First-principles data

At the PET-OMat-S (machine-learned potential) level, SrPb₅Se₆ (space group #12) shows a formation energy of -0.81 eV/atom. At the PBEsol level, NaRa₂O₆Cl (space group #225) (remark: without LO-TO splitting) shows a highest phonon wavenumber at q = 0 (without LO–TO splitting) of 619 cm^-1. At the PET-OMAD-S (machine-learned potential) level, Ba₂CaSe₃ (space group #164) shows a formation energy of -2.01 eV/atom. At the TM level, IrCu₅ (space group #155) shows a density of states within about 0.2 eV of the Fermi energy of 0.479 states/eV per atom. At the HSE06 level, rock-salt MgSe (space group Fm-3m) (at 6 GPa) shows a calculated smallest valence-to-conduction band gap at the same k-point of 4.151 eV. As measured, MgSe (zincblende, F-43m) at ambient pressure has a band gap of 4.0 eV. According to rev-vdW-DF2, La4In4SeS (space group C2/m) has a density of states within about 0.2 eV of the Fermi energy of 0.334 states/eV per atom. At the rev-vdW-DF2 level, Ca₂AgAu (space group #38) shows a cell volume per atom of 25.8 A^3/atom. At the PBEsol level, Mg₆Ga₂N (space group #225) shows a K_0 of 56 GPa. According to HISS, GeZr₃C₃Sn (space group #38) has a cell volume per atom of 18.7 A^3/atom. At the r²SCAN+SOC level, SrZnPd₄ (space group #65) (remark: doubtful: the cell and its end members may not have kept one structure) shows an E_mix (ref. SrZn₅ and SrPd₅, both P6/mmm) of -215.3 meV/atom. At the r²SCAN level, SrAuIn₂Ge (space group #107) (+0.5% axial strain in the [110] direction) (remark: without LO-TO splitting) shows a highest phonon wavenumber at q = 0 (without LO–TO splitting) of 199 cm^-1. At the TASK level, Sr4Sb2O (space group I4mm) (-2% uniaxial strain along [001]) shows a calculated energy gap of 1.97 eV.